H diffusion along the Σ7 (321)[-111] symmetric tilt grain boundary in bcc Mo by RPBE (remark: the same calculation in r2SCAN missed its lab check) → interstitial H migration energy along [1̄11] 0.17 eV, interstitial H migration energy along [14̄5] 0.94 eV
interfacial diffusion of H at the Ir(111)/α-Al₂O₃(0001) coincidence interface with Al termination, matched at 3:1 surface cells, rotated by 30°, Al2O3 strained by -1.1% and -1.1% by r²SCAN (remark: this method missed its lab check; an idealized interface; the cell's two interfaces act on each other across the thin layer) → interstitial H migration energy along [1̄01] 0.22 eV, interstitial H migration energy along [12̄1] 0.22 eV
diffusion of H along the (112̄1)[11̄00] symmetric tilt GB in hcp Ru by RPBE (remark: the same calculation in r2SCAN missed its lab check) → interstitial H migration energy along [11̄00] 0.46 eV, interstitial H migration energy along [112̄6̄] 0.46 eV
diffusive transport of hydrogen along the Σ3[11̄0](112) symmetric tilt GB in tungsten (bcc) by r²SCAN (remark: this method missed its lab check) → interstitial H migration energy along [11̄0] 0.53 eV, interstitial H migration energy along [111̄] 0.58 eV
boundary diffusion of H along the commensurate (coincidence) Cu(111)/3C-SiC(111) interface, Si termination, matched at 13:9 surface cells, rotated by 13.9°, SiC strained by -1.4% and -1.4% by GGA-PBEsol (remark: the same calculation in r2SCAN missed its lab check; an idealized interface) → interstitial H migration energy along [1̄01] 0.40 eV, interstitial H migration energy along [12̄1] 0.40 eV
H diffusion along the Σ5(210)[001] STGB in fcc Ir by RPBE (remark: the same calculation in r2SCAN missed its lab check) → interstitial H migration energy along [001] 0.45 eV, interstitial H migration energy along [12̄0] 0.47 eV
H diffusion along the Cu(111)/N-terminated WC-type TaN(0001) coincidence interface, matched at 4:3 surface cells, rotated by 30°, TaN strained by -0.6% and -0.6% by r²SCAN (remark: this method missed its lab check; an idealized interface) → interstitial H migration energy along [1̄01] 0.36 eV, interstitial H migration energy along [12̄1] 0.36 eV
H diffusion along the Σ5 (210)[001] symmetric tilt grain boundary in fcc Al by RPBE (remark: the same calculation in r2SCAN missed its lab check) → interstitial H migration energy along [001] 0.23 eV, interstitial H migration energy along [12̄0] 0.23 eV